First-principles data

Formula; Space group; Case; Functional; Remark; Result
Sn₃SiO₈; C222, #21; -; PBEsol; -; formation energy from the elements -1.8 eV/atom
Ti₆Na₂O₁₃; C2/m, #12; substitutional Pb on the Na site, on 1 of 4 sublattice sites; SOGGA11; doubtful: it includes the strain energy of another functional's geometry; substitution energy 2.9 eV
Mg3Zr4; P63/m; (0001) surface, 5.0 Å film; rev-vdW-DF2; doubtful: it includes the strain energy of another functional's geometry; E_surf 1.3 J/m²
InNi₃(100) surface; I4/mmm, #139; t_film = 3.8 Å; PBEsol; -; workfunction 4.6 eV
TiMo3C2N2; P3m1; neutral N vacancy (next to 6 Mo), 32-atom cell, from the pure elements; PBEsol; -; energy of formation 2.8 eV
In₆AsSb₅(010) surface; Amm2, #38; t_film = 8.9 Å; vdW-DF-cx; doubtful: it includes the strain energy of another functional's geometry; E_surf 0.6 J/m²
Ga₂AgLa₈(010) surface; C2/m, #12; t_film = 7.7 Å; PET-MAD-S 1.6 (machine-learned potential); -; E_surf 0.8 J/m²
Bi4Se3SCl4; Pm; -; r2SCAN+D3(BJ); -; "average distance between S and its 3 nearest neighbours 2.691 angstrom; average distance between Se and its 3 nearest neighbours 2.798 angstrom"